DFT results

* Cu3SbS4 (space group Pmn21), Ga substituting for Cu (site 2 of 2), 1 in 12: HSE (remark: doubtful: the average over energy may be far from the value at the Fermi level itself, and can even change the other way) density of states N(E) averaged over approximately EF ± 0.4 eV 0.019 states/eV per atom
* PdIn2, (111)-oriented film, about 7 Å thick: OFR2 work function φ 4.1 eV
* MgP2 (space group Pna21): vdW-DF-cx electron effective mass 0.48 m0
* VNbO4(001) (space group P2/c), 7.5 Å film: GGA-PBEsol theoretical band gap 0.0 eV
* La2Ni2GeSi (space group P4mm), Zn_Si defect, 1 in 4: DFT-LDA (remark: doubtful: it includes the strain energy of another functional's geometry) ΔE_sub 1.1 eV
* TiAl3-type TaPd3: r²SCAN density of states N(E) averaged over approximately EF ± 0.4 eV 0.367 states/eV per atom
* BaLaNO (space group Pca2_1): r2SCAN+D3(BJ) (remark: doubtful: it relaxed to a cell whose proportions differ from the given one's by over 8%) theoretical minimum direct band gap 1.497 eV
* In6Bi2SbSe3 (space group C2/m): DFT-LDA density of states N(E) averaged over approximately EF ± 0.4 eV 0.341 states/eV per atom
* Mn2Co4Au2N (space group I4/mmm): SevenNet-l3i5 (machine-learned potential) elastic constant C44 49.28 GPa, max. Γ phonon freq. (computed cell) 709.0 cm-1, Voigt-Reuss-Hill Poisson ratio ν_VRH 0.392, longitudinal wave velocity of the polycrystalline aggregate 4.024 km s⁻¹, shear sound speed (polycrystalline) 1.694 km s⁻¹, θD from elastic constants 245.9 K
* SrAcO2I (space group I4mm): MACE-MPA-0+D3(BJ) (machine-learned potential) bulk modulus 45 GPa
* Sc4ZrNi5(110) (space group P4/mmm), 6.6 Å film: GGA-PBEsol E_surf 1.5 J/m2
* NbRh(010) (space group P2_1/m), 9.1 Å film: GAM density of states N(E) averaged over approximately EF ± 0.2 eV 1.163 states/eV per atom
* Ga2Al4P3As3 (space group Pmm2): GGA-PBEsol unit-cell edge length a 3.940 Å, unit-cell parameter b 3.941 Å, unit-cell edge length c 16.65 Å
* Y2PTe (space group R-3m), Y_i^{×} defect, 28-atom cell: GAM density of states N(E) averaged over approximately EF ± 0.4 eV 0.402 states/eV per atom
* VTe2 (space group P-3m1): rVV10 density of states N(E) averaged over approximately EF ± 0.4 eV 0.877 states/eV per atom, degree of spin polarisation around EF 62.04 %, largest local magnetic moment (spin contribution) 1.353 μ_B
* SrY2Ni4Ga2(010) (space group C2/m), 4.1 Å film: HSE (remark: doubtful: it includes the strain energy of another functional's geometry) E_surf 1.3 J/m2
* RhGa4 (space group P-42_1c): SCAN density of states N(E) averaged over approximately EF ± 0.2 eV 0.258 states/eV per atom
* Hf3C2(11-20) (space group R-3m), 6.5 Å film: r²SCAN work function φ 3.2 eV
* body-centered cubic V, Ag_V defect, 1 in 54: r²SCAN density of states N(E) averaged over approximately EF ± 0.4 eV 1.485 states/eV per atom
* ilmenite-type MgSiO3, Cr_Si defect, 1 in 8: HSE (remark: doubtful) theoretical largest gap near EF 2.663 eV; vs lab value: undoped MgSiO3 (enstatite, Pbca): band gap 8.8 eV (300 K, normal-incidence specular reflectance)
* In8TeS2Se5 (space group Pm), sheet, 2 layers: rVV10 theoretical minimum direct band gap 0.842 eV
* ScMnGe (space group I4/mmm), (001) surface, 20.1 Å film: GGA-PBEsol E_surf 1.0 J/m2
* α-PbO2 (space group Pbcn): MACE-MPA-0 (machine-learned potential) Hill shear modulus 43.04 GPa, VRH Young's modulus 112.9 GPa, Voigt-Reuss-Hill Poisson ratio ν_VRH 0.312, longitudinal wave velocity of the polycrystalline aggregate 4.138 km s⁻¹, shear sound speed (polycrystalline) 2.163 km s⁻¹, θD from elastic constants 296.2 K
* BaPd3Ga4 (space group P4/mmm): PET-MAD-S 1.6 (machine-learned potential) E_form -0.6 eV atom⁻¹